First-principles data

Compound & Space group & System & Theory & Remark & Voronoi atomic spin population ρ [electrons] \\
\hline
alpha-quartz SiO₂ & P3₂21, No. 154 & Hf–H defect pair (Hf_Si–Hᵢ), charge 0, spin 1/2, about C1 symmetry, nucleus: Hf with 4 O at 1.91 to 1.93 Å and 1 H at 2.34 Å, part of the defect, 2.34 Å from the atom with the most spin & DD-PBE0 on HSE06 geometries & this charge is never the stable one & 0.008 \\